Computed values

[DFT-PBEsol] Cs₃KRb₂Se₆ (cesium potassium rubidium selenide) (space group Imm2, no. 44): theoretical band gap = 1.26 eV
[hybrid DFT (HSE06)] Ge₅S₃SnTe₃ (space group Cm, no. 8): theoretical band gap = 0.34 eV
[HISS] LiIrS2 (space group P-3m1): theoretical band gap = 2.75 eV
[rev-vdW-DF2] Br₂CaPbSe₂Tl₂ (space group R3m, no. 160): theoretical band gap = 1.10 eV
[sX-LDA] MgCd₃Zn₂Se₆ (magnesium cadmium zinc selenide) (space group Cm, no. 8), -0.5% (001) biaxial strain: theoretical band gap = 1.70 eV
[rev-vdW-DF2] Cd2Al2S4Se (space group P-3m1): theoretical band gap = 0.43 eV
[MS0] cadmium oxide (CdO) (space group P4₂/mmc, no. 131): theoretical band gap = 0.00 eV; vs measured: CdO (Fm-3m): optical gap = 2.2 eV
[CAM-B3LYP] BeCd3S4 (space group I-42m): theoretical band gap = 5.39 eV
[evGW@r2SCAN] LiAs3O8 (space group C2/m), -1.5% biaxial strain in the (001) plane: theoretical band gap = 5.15 eV
[DFT-PBEsol] Ir-Cu-Al compound Ir₂Cu₃Al₃ (space group P3m1, no. 156): theoretical band gap = 0.00 eV
[DD-r2SCANH] Rb3MnO4 (space group I-42m), at 0.5 GPa: theoretical band gap = 5.67 eV
[DFT-PBEsol] Cu6SiO8 (space group F-43m): theoretical band gap = 0.00 eV